First-principles data

| Compound | Case | Theory | Remark | Segregation energy from the ninth atomic layer to the third atomic layer (negative if favourable) [eV] | Segregation energy from the ninth atomic layer to the fifth atomic layer (negative if favourable) [eV] | Segregation energy from the ninth atomic layer to the seventh atomic layer (negative if favourable) [eV] |
|---|---|---|---|---|---|---|
| H-capped InP(001)-2×2 | neutral Te atom on P's site, one H adsorbed on each dimer, 1.39 nm² slab cell | HSE06-D3(BJ)//r²SCAN+rVV10 | r2SCAN+rVV10 missed its lab check | -0.30 | -0.20 | -0.13 |
| clean GaAs(001)-c(4×4)β | neutral In atom on Ga's site, 1.28 nm² cell | HSE06-D3(BJ)//r²SCAN+rVV10 | r2SCAN+rVV10 missed its lab check | -0.25 | -0.04 | -0.05 |